hexagonal Ni3In by PBEsol+DMFT => largest lasting moment of a d shell in the paramagnet 0.172 μB, largest instantaneous moment of a d shell 1.001 μB
ordered In0.2Ga0.8N (space group Imm2), As_N (next to 2 Ga and 2 In), 1 out of 15 by r2SCAN+D3(BJ)-ATM (remark: doubtful: it includes the strain energy of another functional's geometry) => substitution energy 2.67 eV
Cs2HgF5 (space group P4/mmm), In_Hg, 1 out of 4 by optB88-vdW => density of states within about 0.4 eV of the Fermi level 0.315 states/eV per atom
(11-20)-oriented BaPdAg2 surface (space group R-3m), t_film = 9.3 Å by rev-vdW-DF2 => density of states within about 0.2 eV of the Fermi level 0.523 states/eV per atom